First-principles data

MnRhCl6 (C2)
functional: HSE06 hybrid DFT
magnetization M: 0.50 μB per atom

FeAu4 (I4/mmm), (101) surface, 8.4 Å film
functional: DFT (PBEsol)
magnetization M: 0.63 μB per atom

Cs2TlVF6, slab model of the (110) surface, thickness ≈ 13 Å, Cl substituted for the outermost F
functional: HSE06 hybrid DFT
magnetization M: 0.20 μB per atom

MnAs2F12 (P-1)
functional: r2SCAN+rVV10
magnetization M: 0.33 μB per atom

tetragonal Fe4Al3Si (P4/mmm, tetragonal), (110)-oriented surface, film 6.0 angstroms in thickness
functional: r2SCAN meta-GGA
magnetization M: 0.93 μB per atom

tetragonal VAu3 (P4/nmm, tetragonal), (110)-oriented surface, film 6.6 angstroms in thickness
functional: DFT (PBEsol)
magnetization M: 0.23 μB per atom

U4CoPt3Sn2 (Amm2)
functional: r2SCAN+SOC
remark: doubtful
magnetization M: 0.76 μB per atom

Cu2Ge3O8 (C2/m)
functional: HLE16
remark: not the ground state
magnetization M: 0.15 μB per atom

hexagonal MnNi6Ga (P-6m2, hexagonal)
functional: DFT (PBEsol)
magnetization M: 0.62 μB per atom

tetragonal MgSc2Co (P4/mmm, tetragonal), (110)-oriented surface, film 6.6 angstroms in thickness
functional: r2SCAN meta-GGA
magnetization M: 0.04 μB per atom

MnCo4Pd (P2/m), (110) surface, 4.4 Å film
functional: LDA+SOC
magnetization M: 1.84 μB per atom

cubic NpB12 (Fm-3m, cubic), (001)-oriented surface, film 7.4 angstroms in thickness
functional: DFT-LDA
magnetization M: 0.21 μB per atom

CrSn2 (Fddd)
functional: HSE06 hybrid DFT
remark: not the ground state
magnetization M: 1.22 μB per atom

TaRu5Si4, (101) film, about 9 Å thick (on the ordered crystal's own axes), with Co for the outermost Ru
functional: DFT (PBEsol)
magnetization M: 0.03 μB per atom

Pu4SO3F4 (I-42m)
functional: r2SCAN meta-GGA
magnetization M: 1.67 μB per atom

IrB, (100) film, about 8 Å thick, with Co for the outermost Ir
functional: DFT (PBEsol)
magnetization M: 0.14 μB per atom

tetragonal Co2B (I4/mcm, tetragonal), (100)-oriented surface, film 9.8 angstroms in thickness
functional: vdW-DF2
magnetization M: 0.67 μB per atom

CrIrNi, slab model of the (010) surface, roughly 8 angstroms thick, using the ordered phase's crystallographic axes, outermost chromium atoms replaced by manganese
functional: MS1
remark: doubtful
magnetization M: 0.23 μB per atom

Mn3Fe3Co (R3m), (11-20) surface, 6.1 Å film
functional: optPBE-vdW
remark: not the ground state; doubtful
magnetization M: 1.16 μB per atom

cubic KRbReBr6 (F-43m, cubic)
functional: LDA (VWN)
remark: not the ground state
magnetization M: 0.33 μB per atom

tetragonal Fe3S (I-4, tetragonal)
functional: GAM
magnetization M: 1.79 μB per atom

L21 ErAg2In
functional: r2SCAN+SOC
magnetization M: 0.70 μB per atom

hexagonal Mg6MnGa2 (P-62m, hexagonal), (10-10)-oriented surface, film 13.9 angstroms in thickness
functional: r2SCAN meta-GGA
remark: not the ground state
magnetization M: 0.43 μB per atom

tetragonal Ti3Mo2Co (P4/mmm, tetragonal)
functional: DFT (PBEsol)
magnetization M: 0.04 μB per atom